Computed values

Compound; System; Functional; Remark; Rise in G at 25 °C evaluated between the same two points as the ωB97M-V barrier [kJ mol⁻¹]
aqueous-phase rupture of the W–N linkage in WO₂(OH)-NHWO₂OH, a molecular model of surface-oxidised tungsten nitride, by HF together with H₃O⁺; via initial addition of the incoming ligand to the metal, 1 M etchant as a preformed complex, 3 added explicit waters; B3LYP-D4/C-PCM; "this method missed its lab check; the metal has fewer neighbors than in many solids, so may react far more easily than its film; the metal may hold too few waters; ωB97M-V's barriers on metals are below measured ones; forms with a further bridge, which can be much lower, were left out"; 27.8
tin silicate model compound SiF₃-OSn(OH)₃ undergoing Si–O cleavage by OH⁻ in aqueous medium; 3 additional explicit water molecules, 1 M etchant, associative mechanism; B3LYP-D4/C-PCM; "this method missed its lab check; the metal has fewer neighbors than in many solids, so may react far more easily than its film; the metal may hold too few waters; forms with a further bridge, which can be much lower, were left out"; 26.8
the aqueous cleavage of the Ge-Si bond of Ge(OH)2-Si on an edge of a ten-atom cage cut from silicon and capped with H, as on a (100) face, with Si elsewhere (a cluster model of SiGe) by OH⁻; 3 further explicit waters, etchant at 1 mol/L, associative path; B3LYP-D4/C-PCM; "this method missed its lab check; ωB97M-V's barriers for Ge and SiGe are far above those from measured etch rates"; 78.2
wet-etch step in which aqueous F⁻ breaks the Nb-N bond of NbO(OH)₂-NHNbO(OH)₂ (a surface cluster model of surface-oxidized niobium nitride); 3 additional explicit water molecules, 1 M etchant, pathway in which the metal first binds the incoming group; B3LYP-D4/C-PCM; "this method missed its lab check; the metal has fewer neighbors than in many solids, so may react far more easily than its film; the metal may hold too few waters; ωB97M-V's barriers on metals are below measured ones; forms with a further bridge, which can be much lower, were left out"; 24.3
wet-etch step in which aqueous F⁻ breaks the Si-Cl bond of Si(SiH₃)₃-Cl (a model cluster for silicon previously etched with a halogen); 6 additional explicit water molecules, 1 M etchant, associative mechanism; B3LYP-D4/C-PCM; "this method missed its lab check; rough, as its top isn't a saddle"; 33.6
OH⁻-induced Si–N bond scission at the SiF₂-NH unit of the silicon nitride model ring SiF₂NH(SiH₂NH) in water; 3 additional explicit water molecules, 1 M etchant, associative mechanism; B3LYP-D4/C-PCM; "this method missed its lab check; ωB97M-V's Si-N barriers are far below those from measured etch rates"; 36.3
HCl-mediated Ti–N bond cleavage in water of Ti(NH₂)₃–NHTi(NH₂)₃, a cluster representing a nitrogen-rich titanium nitride; 3 extra explicit H2O, [preassociated etchant] = 1 M, direct route, no adduct; B3LYP-D4/C-PCM; "this method missed its lab check; the metal has fewer neighbors than in many solids, so may react far more easily than its film; the metal may hold too few waters; ωB97M-V's barriers on metals are below measured ones; forms with a further bridge, which can be much lower, were left out"; 56.5
reaction of HCl with Ga(OH)F(H₂O)–NHGa(OH)₂(H₂O) (model compound for GaN) that cleaves the Ga–N linkage in aqueous solution; via initial addition of the incoming ligand to the metal, 1 M etchant as a preformed complex, 3 added explicit waters; B3LYP-D4/C-PCM; "this method missed its lab check; the metal has fewer neighbors than in many solids, so may react far more easily than its film; the metal may hold too few waters; ωB97M-V's barriers on metals are below measured ones; forms with a further bridge, which can be much lower, were left out"; 63.0
the aqueous cleavage of the Si-O bond of Si(CH3)F2-OSiH3 (a cluster model of a low-k organosilicate) by water; 3 further explicit waters, in pure water, associative path; B3LYP-D4/C-PCM; this method missed its lab check; 74.8
aqueous cleavage of the B-O bond of BF2-OSi(OH)3 (a cluster model of borosilicate glass) by F⁻ with NH4⁺; explicit solvation by 3 extra waters, 1 molar etchant in preassociated form, associative channel; B3LYP-D4/C-PCM; this method missed its lab check; 99.3
reaction of H₃PO₄ with ZrF₃–OZr(OH)₃ (model compound for ZrO₂) that cleaves the Zr–O linkage in aqueous solution; 3 additional explicit water molecules, 1 M etchant, pathway in which the metal first binds the incoming group; B3LYP-D4/C-PCM; "this method missed its lab check; the metal has fewer neighbors than in many solids, so may react far more easily than its film; the metal may hold too few waters; ωB97M-V's barriers on metals are below measured ones; forms with a further bridge, which can be much lower, were left out"; 52.0
the aqueous oxidation of the Si-Si bond of SiF3-Si(OH)3 (a cluster model of silicon) by peracetic acid; 3 further explicit waters, etchant at 1 mol/L, multistep oxidation; B3LYP-D4/C-PCM; this method missed its lab check; 10.4
H₂SO₄-assisted hydrolysis of the Si-O bond of Si(OH)₃-OH in aqueous solution; explicit solvation by 3 extra waters, 1 molar etchant in preassociated form, associative channel; B3LYP-D4/C-PCM; this method missed its lab check; 60.9
H₃O⁺-promoted hydrolysis of the Ge–O bond of the SiGe oxide model cluster GeF₃-OSiH₃ in water; 3 additional explicit water molecules, 1 M etchant, associative mechanism; B3LYP-D4/C-PCM; this method missed its lab check; 45.4
SiF₃–OSiH₃ + H₃O⁺(aq) (Si–O acid hydrolysis, SiO₂ cluster model); 1 additional explicit water molecule(s), etchant 1 mol/L, associative pathway; B3LYP-D4/C-PCM; "this method missed its lab check; with so few waters the barrier may be far off"; 113.5
Si(NH₂)₂(OH)-NHSiH₃ + H₃PO₄ reaction in water (Si–N bond breaking, silicon nitride cluster model); 3 additional explicit water molecules, 1 M etchant, associative mechanism; B3LYP-D4/C-PCM; "this method missed its lab check; probably overstates the barrier, as another protonated group would leave first; ωB97M-V's Si-N barriers are far below those from measured etch rates"; 72.1